compound	case	method	remark	result
GaN (gallium nitride)	complex of gallium-site silicon and gallium-site lithium, charge 0, spin 1/2, about Cs symmetry, nucleus: Ga with 4 N at 1.95 Å, 4.37 Å from the atom with the most spin, mean of 2 alike	HSE06	-	e²qQ/h for ⁶⁹Ga 2.00 MHz; nuclear quadrupole coupling asymmetry η 0.75; atomic spin population (Voronoi partitioning) 0.001 electrons; atomic d spin population ρ<sub>d</sub> (PAW sphere) 0.001 electrons
the aqueous oxidation of the Ge-Si bond of GeH(SiH3)(OH)-SiH3 (a cluster model of SiGe) by H2O2 with HCl	3 further explicit waters, etchant at 1 mol/L, its parts already together, an alternative to the lowest path found, multistep oxidation	r2SCAN-D4/SMD//B3LYP-D4	this method missed its lab check; ωB97M-V's barriers for Ge and SiGe are far above those from measured etch rates	largest free energy barrier at 25 °C measured from the reactants or any preceding minimum 65.9 kJ mol⁻¹
(101) face of α-cristobalite (SiO<sub>2</sub>) bearing 4.9 single silanols (≡Si–OH) per square nanometre	reaction O-H* + O-AlMe(OiPr)* → (O)2Al(OiPr)* + CH4 (later ligand exchange; following O-H* + AlMe2(OiPr) → O-AlMe(OiPr)* + CH4; the grafted Al is bonded to one O and one OH of the surface), 1.63 nm² cell	r2SCAN+rVV10	-	zero-point energy correction to the activation energy -0.11 eV; zero-point correction to the reaction energy to the separated products -0.03 eV
SiHCl<sub>3</sub>* → SiHCl<sub>2</sub>* + Cl* on I-precovered, Si-terminated tetragonal MoSi<sub>2</sub>(112) (5.6 I/nm²)	1.24 nm² cell	RPBE//rev-vdW-DF2	the surface itself rearranges; the layer rearranges into a higher form than its reference, and a lower one may exist; the barrier may be too high, as the path starts above the reactants' lowest state; the search may have missed a lower arrangement of the layer	reverse activation energy relative to the separately adsorbed products 0.77 eV
rupture of the Si–N bond of Si(CH<sub>3</sub>)<sub>3</sub>-NHSiH<sub>3</sub> (a molecular model of SiCN) in water on attack by HO<sub>2</sub>⁻ (whose O–O linkage stays intact)	3 further explicit waters, etchant at 1 mol/L, direct path with no adduct	LC-ωPBE-D3(BJ)/SMD//B3LYP-D4	this method missed its lab check; the change with temperature is unreliable; ωB97M-V's Si-N barriers are far below those from measured etch rates	per-bond log10 TST rate (rate in s⁻¹) for 1 M etchant at T = 80 °C -1.7
gaseous SiBr	name: bromosilylidyne radical	binary-encounter-Bethe (BEB) theory on Hartree-Fock orbitals with an ωB97M-V threshold	this method missed its lab check	maximum total ionisation cross section by electron impact 8.18 Å²
4H-SiC(000-1):H (1 H per top C)	etch step (*Si)3CH + CH3(g) → (*Si)3C• + CH4(g) (CH3• taking H), 0.98 nm² cell	RPBE//r2SCAN+rVV10	r2SCAN+rVV10 missed its lab check on barriers; on the hexagonally stacked one of this polytype's two terraces; semilocal DFT tends to lower or remove radicals' barriers	activation energy from the adsorbed state 0.33 eV; transition-state energy relative to the separated reactants 0.38 eV; transition-state energy relative to the adsorbed products 0.78 eV; overall energy barrier (largest increase from any state to a subsequent one, including desorption) 0.38 eV
gas-phase dissociative electron attachment e⁻ + Co(CO)(NO)(NMe3) → Co(CO)(NMe3) + NO⁻	-	ωB97M-V//ωB97X-D3(BJ)	not checked against measurements; spin-contaminated	reaction threshold energy from thermochemistry at 0 K 1.51 eV